First-principles data

Calculations on an ordered alloy with selenium at a site fraction x = 1/16 on the silicon sublattice of elemental silicon (#227) (Si15Se (F-43m), uncharged cell, pure shear stress on (111) along [11-2], other stresses zero) with r2SCAN yield a strain normal to the plane (at 1.4% shear strain) of 0.0 %, a strain normal to the plane (at 3.5% shear strain) of 0.1 %, a strain normal to the plane (at 7% shear strain) of 0.3 %, a strain normal to the plane (at 10.5% shear strain) of 0.5 %, a strain normal to the plane (at 14% shear strain) of 0.7 % and a strain normal to the plane (at 17.5% shear strain) of 0.8 %. Calculations on an O atom (bonded to 1 In, 1 Ga and 1 Zn; 2.46 Å from the defect) at an O vacancy holding two H (charge +2; as one H on metal and a hydroxyl; the missing O was bonded to 1 In, 1 Ga and 1 Zn; nearest metals In at 2.0 Å, Ga at 2.0 Å, Zn at 2.5 Å, Zn at 2.9 Å and Ga at 2.9 Å) in amorphous InGaZnO4 (cooled at 3 K/ps) with LAK on r2SCAN geometries (remark: such values missed their lab check; a learned potential made the glass) yield a quadrupole coupling C_Q of ¹⁷O of 3.71 MHz. With ωB97M-V//ωB97X-D3(BJ), we obtain for gaseous AlMe2(nPr) (name: dimethyl(propyl)aluminium) (remark: the ion is at best metastable) a root-mean-square radius of the extra electron's orbital in the relaxed anion of 2.6 Å. Calculations on *CH3CH2C → *CH3CHC + *H over Ni(111) with harmonic transition-state theory on rev-vdW-DF2 (remark: this method missed its lab check on barriers) yield a log10 of the forward rate constant in s⁻¹ (200 °C) of 5.6, a log10 of the forward rate constant in s⁻¹ (300 °C) of 6.9, a log10 of the forward rate constant in s⁻¹ (400 °C) of 7.8 and a log10 of the backward rate constant in s⁻¹ (300 °C, per site at unit coverages) of 7.0. With ωB97M-V//ωB97X-D3(BJ), we obtain for the gas-phase ion-pair formation e⁻ + ZrF4(PMe3) → ZrF4⁻ + PMe3⁺ + e⁻ (remark: not checked against measurements) a thermochemical threshold energy at 0 K of 8.07 eV. Calculations on the reaction Al* + F* + SiI4(g) → AlI* + SiFI3(g) at a top Al atom (originally bonded to 5 F) on AlF3 in the amorphous phase (1.39 nm² slab cell) with r2SCAN+rVV10 (remark: not checked against measurements; one site of one small amorphous model) yield a reaction energy of the ligand's uptake of -0.06 eV. With r2SCAN+rVV10//rev-vdW-DF2, we obtain for the reaction Ni(cyclo[C(CHCH3)CHCHCHCH])(EtCp)* → Ni(EtCp)* + cyclo[C(CHCH3)CHCHCHCH]* on Si-terminated NiSi2(111) (remark: this method puts whole depositions too far uphill) a reaction energy (each species adsorbed separately) of -1.93 eV. With ωB97M-V//r2SCAN+rVV10, we obtain for the ligand transfer F* + SiBr4 → Br* + SiFBr3, which hands Br to a top Hf atom (originally bonded to 5 F and 1 O) on amorphous HfO2 with 6.7 F per nm² (1.19 nm² cell) (remark: not checked against measurements; one patch of a glass that a learned potential made; the surface is metastable, as it has a lower form) an adsorption energy before reaction (negative if bound) of -0.83 eV, a reaction energy (from the separated reactants to the separated products) of -0.31 eV, a reaction energy (from the separated reactants to the adsorbed products, before desorption) of -0.96 eV and a desorption energy of the gaseous product of 0.65 eV. With r2SCAN+rVV10, we obtain for a parallel bilayer of WSe2 midway between AbA BcB and AbA CaC stacking (at -4% biaxial strain, sites lettered from the bottom, anions in capitals) (remark: not checked against measurements) an energy relative to AbA BcB stacking of 11.86 meV per unit cell and an interlayer spacing between the facing atomic planes of 3.437 Å. With r2SCAN + spin-orbit coupling, we obtain for rock-salt yttrium monotelluride (r2SCAN-relaxed structure) (remark: without dispersion, so weakly bound layers or chains may lie too far apart; the lattice has imaginary phonons at 295 K in one or more functionals) a product ρλ of resistivity and mean free path (constant mean free path) of 12.2 ×10⁻¹⁶ Ω m². Calculations on [010](101) slip in nickel monosilicide (#62) (spacing of the two atomic layers either side of the cut: 1.36 Å, lattice constants in the order b < a < c) with r2SCAN (remark: not checked against measurements) yield a unstable stacking fault energy (also relaxed sideways) of 1415 mJ/m² and a fraction of the slip at the energy's maximum (also relaxed sideways) of 0.46. With HSE06 on r2SCAN geometries, we obtain for an O atom (bonded to 1 Ga and 2 Zn; 3.20 Å from the defect) at interstitial H (charge +1; as a hydroxyl; nearest metals Zn at 2.4 Å, Ga at 2.6 Å, Ga at 2.6 Å, Zn at 2.8 Å and Zn at 2.8 Å) in amorphous GaZnO_x (Ga/Zn = 5/1) (remark: such values missed their lab check; a learned potential made the glass) a quadrupole coupling C_Q of ¹⁷O of 5.36 MHz.